Computed values

Task: estimate the r²SCAN result for YNi₂In₅ (Immm).
Answer: partial DOS of Y 4d states at EF per eV and Y atom 0.54, partial DOS of Ni 3d states at EF per eV and Ni atom 0.39, partial DOS of In 5s states at EF per eV and In atom 0.053 and partial DOS of In 5p states at EF per eV and In atom 0.21

Task: estimate the r²SCAN result for Hf6Zn7 (R-3m).
Answer: partial DOS of Hf 5d states at EF per eV and Hf atom 0.75 and partial DOS of Zn 3d states at EF per eV and Zn atom 0.013

Task: estimate the r²SCAN result for CeMgSn (Pnma).
Answer: partial DOS of Ce 5d states at EF per eV and Ce atom 0.56, partial DOS of Ce 4f states at EF per eV and Ce atom 0.29, partial DOS of Sn 5s states at EF per eV and Sn atom 0.008 and partial DOS of Sn 5p states at EF per eV and Sn atom 0.093

Task: estimate the r²SCAN result for AgSn₂ (I4/mmm).
Answer: partial DOS of Ag 4d states at EF per eV and Ag atom 0.048, partial DOS of Sn 5s states at EF per eV and Sn atom 0.091 and partial DOS of Sn 5p states at EF per eV and Sn atom 0.41